[HSE06 ΔSCF on r2SCAN+rVV10 geometries] surface-hydroxylated m-ZrO2(-111) (4.5 OH_br/nm²), Si atom (bonded to H and 3 C) of intact adsorbed SiHMe3, surface coverage 0.75 nm⁻² (remark: not checked against measurements): core-level Si 2p3/2 binding-energy shift (relative to Si bonded to H and 3 C in gaseous SiHMe3) = -0.49 eV
[PBEsol ΔSCF on r2SCAN+rVV10 geometries] (NH2 + H)/Si(100)-(2×1) (one pair per dimer, all NH2 on one side of the row), Si atom (in SiH3; bonded to 3 H, and to N of the surface) of reacted Si2H6 (split into H5NSi (with NH2 from the slab, with no bond to the surface) and SiH3 (on Si)), surface coverage 0.85 nm⁻² (remark: not checked against measurements; other products may be lower): core-level Si 2p3/2 binding-energy shift (relative to Si bonded to 3 H and Si in gaseous Si2H6) = -1.30 eV
[PBEsol ΔSCF on r2SCAN+rVV10 geometries] hydroxylated m-HfO2(-111) with terminal and bridging OH coverages of 2.3 and 2.3 nm⁻², Si atom (bonded to C and 3 Cl, and to O of the surface) of intact adsorbed SiMeCl3, surface coverage 0.76 nm⁻² (remark: not checked against measurements; at best metastable, as a reacted form is lower): core-level Si 2p3/2 binding-energy shift (relative to Si bonded to C and 3 Cl in gaseous SiMeCl3) = -1.07 eV
[r2SCAN ΔSCF on r2SCAN+rVV10 geometries] α-cristobalite SiO2(101) with 4.9 single silanols per nm², Si atom (in C3H9ClSbSeSi; bonded to 3 C and Se) of the adsorbed product of the step O-SbCl2* + Se(SiMe3)2 → O-SbCl(Se(SiMe3))* + SiMe3Cl (earlier: SbCl3 binds at O-H and loses Cl as HCl), coverage 0.61 per nm² (remark: not checked against measurements; the product may have lower forms; less sure, as electrons probably drifted into a level that the hole pulls down): core-level Si 2p3/2 binding-energy shift (relative to Si bonded to 3 C and Se in gaseous Se(SiMe3)2) = -0.13 eV, final-state (screening) part of the Si 2p3/2 shift (relative to Si bonded to 3 C and Se in gaseous Se(SiMe3)2) = -0.57 eV